First-principles data

Mo(N(CH3)2)4 adsorbed on Mo(110) precovered with 4.6 H per nm², supercell area of 1.75 nm² by RPBE//rev-vdW-DF2 (remark: the same calculation in rev-vdW-DF2 missed its lab check on clean surfaces; an adsorbed state may be short-lived) → ΔE$_{ads}$ relative to the clean surface (positive = weaker adsorption) -0.06 eV
atomic O adsorbed on Ru(0001) precovered with 1.3 PhEt per nm², 1.59 nm² cell, PhEt: ethylbenzene by rev-vdW-DF2 (remark: this method missed its lab check on clean surfaces; the clean surface's cell may differ in width) → ΔE$_{ads}$ relative to the clean surface (positive = weaker adsorption) -0.03 eV